DFT results

At the GGA-PBEsol level, Cs4I3Br [Im-3m] shows a calculated smallest direct gap of 3.588 eV.
At the GGA-PBEsol level, Al4Sb3As [P-43m] shows a calculated smallest direct gap of 0.862 eV.